Simulation summary

1. GaNi4Ce [Cmmm]: r2SCAN (remark: the magnetic order is undecided) total magnetic moment per atom 0.0 μ_B/atom
2. GaRbSb2 [Cc]: HSE06 calculated band gap 1.5 eV
3. RuNbGe [Pnma]: r2SCAN density 9.54 g/cc, signed distance to the hull of all other phases (positive above) 12 meV/atom, cohesive energy per atom 6.00 eV per atom, Fermi-level density of states 0.73 per eV per atom
4. LaRe4B4 [P42/n]: r2SCAN calculated band gap 0.0 eV
5. Co3SrI8 [P-3m1]: r²SCAN+U heat of formation -0.7 eV per atom
6. Bi2RbBrF6 [P-3m1]: DD-r²SCANH with spin-orbit coupling DD-r2SCANH minimum direct gap minus fundamental gap 0.10 eV
7. lanthanum lutetium oxide [Cmcm]: HSE06 total magnetic moment per atom 0.0 μ_B/atom
8. TlBi3O4I2 [Amm2]: HSE06 calculated smallest direct band-gap energy Eg,dir 2.77 eV
9. BaThAs2 [P63/mmc]: r²SCAN+rVV10 heat of formation -1.6 eV per atom
10. VTlBr3 [P63/mmc]: r²SCAN+U+rVV10 density 5.80 g/cc, signed distance to the hull of all other phases (positive above) 20 meV/atom
11. Ta3NiSe [P4/mmm]: r²SCAN+rVV10 volume per atom 17 Å³/atom
12. BiCuCl4 [I41/a]: r2SCAN K0 53 GPa
13. RhUSi [P-62m]: r2SCAN density 11.48 g/cc, signed distance to the hull of all other phases (positive above) 113 meV/atom, cohesive energy per atom 5.89 eV per atom, Fermi-level density of states 0.84 per eV per atom
14. SnRu4W3B2 [P4/mbm]: PBE total magnetic moment per atom 0.0 μ_B/atom
15. Te2Cl [P-1], no spin: r²SCAN+D4 volume per atom 34 Å³/atom
16. V4CrN5 [P-6m2]: PBE calculated band gap 0.0 eV
17. Ge2Sb4Te5 [R-3m]: PBE volume per atom 31 Å³/atom
18. Fe4Sr4O11 [I4/mmm], double counting: following, kelvin: 600: PBEsol+DMFT at 600 K magnetic-ion share of the DOS at whichever edge of that gap has the smaller share 16 %
19. MnNi3 [P63/mmc]: r2SCAN maximum magnetic moment on an individual atom 3.58 Bohr magnetons, saturation magnetic polarisation Js 1.47 T, abs(P(EF)) 55 %, lowest energy among non-FM spin configurations, referenced to FM 71 meV per magnetic atom [observed: MnNi3 (Pm-3m): ordered moment = 3.18 μB (for Mn, ordered alloy, average Mn moment); MnNi3 (L1_2, Pm-3m): saturation magnetisation = 1 T]
20. NO2 [P31]: r²SCAN+D4 density 1.98 g/cc [observed: NO2 (solid, Im-3): density = 1.979 g/cm³ (78 K)]
21. orthorhombic sodium fluoborate: DD-r²SCANH calculated band gap 15.3 eV
22. NbTi2Mg2N5 [I41/a]: r2SCAN K0 242 GPa
23. stannic oxide [Pnma]: DD-r²SCANH with spin-orbit coupling calculated band gap 4.5 eV [observed: SnO2 (phase not stated): band gap = 3.6 eV (macroscopic bulk)]
24. AgMgTb [P-62m]: PBE density 6.76 g/cc, signed distance to the hull of all other phases (positive above) -39 meV/atom, Fermi-level density of states 0.81 per eV per atom
25. IrO2F2 [Fdd2]: r2SCAN density 7.37 g/cc, signed distance to the hull of all other phases (positive above) 29 meV/atom, cohesive energy per atom 4.03 eV per atom, Fermi-level density of states 0.26 per eV per atom
26. CeNi5Ge3 [Cmcm]: r2SCAN density 8.20 g/cc, signed distance to the hull of all other phases (positive above) 3 meV/atom, cohesive energy per atom 4.82 eV per atom, Fermi-level density of states 0.53 per eV per atom
27. ZnLa3 [Pm-3m], (221) slab: r2SCAN γ_surf 0.7 J m-2
28. disodium sulfide [P63/mmc]: r2SCAN density 2.15 g/cc, signed distance to the hull of all other phases (positive above) 97 meV/atom, cohesive energy per atom 2.88 eV per atom [observed: Na2S (Fm-3m): cohesive energy = 204.7 kcal/mol (experimental atomization energy per formula unit); Na2S (cubic, Fm-3m): density = 1.856 g/cm³ (287 K)]
29. VTiPb2O6 [I4mm]: PBEsol maximum magnetic moment on an individual atom 0.60 Bohr magnetons, saturation magnetic polarisation Js 0.00 T, lowest energy among non-FM spin configurations, referenced to FM -33 meV per magnetic atom
30. Tl2GeTeO6 [P-31c], no spin: r²SCAN+rVV10 K0 42 GPa
31. Ga2Ru2Y [I4/mmm]: r2SCAN calculated band gap 0.0 eV
32. AuBi2O2I3 [P4/nmm]: r²SCAN+rVV10 heat of formation -0.8 eV per atom